First-principles data

4H-silicon carbide, silicon-scandium pair (Si(C)–Sc(Si)), 4H polytype, charge 0, spin 1/2, on the quasi-cubic site of C and the quasi-cubic site of Si, about C3v symmetry, nucleus: Sc with 4 C at 2.07 to 2.28 Å and 4 Si at 2.53 to 2.63 Å, part of the defect, 2.53 Å from the atom with the most spin
functional: PBEsol on HSE06 geometries
remark: transition-metal guests' couplings missed their lab check
isotropic ⁴⁵Sc hyperfine coupling a: 17.8 MHz
axial ⁴⁵Sc hyperfine coupling b (A∥ = a + 2b): 23.7 MHz

HZO (HfZrO4) (Pc), scandium replacing hafnium (Sc(Hf)), polar orthorhombic phase, Hf and Zr in alternate (001) planes, charge +1, spin 1, about C1 symmetry, nucleus: Sc with 7 O at 2.08 to 2.25 Å, part of the defect, 2.15 Å from the atom with the most spin
functional: r2SCAN on HSE06 geometries
remark: transition-metal guests' couplings missed their lab check; a lower, rearranged state exists
isotropic ⁴⁵Sc hyperfine coupling a: -13.8 MHz
axial ⁴⁵Sc hyperfine coupling b (A∥ = a + 2b): 0.38 MHz

wurtzite aluminum nitride, zirconium-scandium pair (Zr(Al)–Sc(Al)), charge 0, spin 1/2, about C1 symmetry, nucleus: Sc with 4 N at 2.05 to 2.10 Å, part of the defect, 3.02 Å from the atom with the most spin
functional: DD-PBE0 on HSE06 geometries
remark: transition-metal guests' couplings missed their lab check; the orbital term is left out, and may be large
isotropic ⁴⁵Sc hyperfine coupling a: 14.7 MHz
axial ⁴⁵Sc hyperfine coupling b (A∥ = a + 2b): 29.1 MHz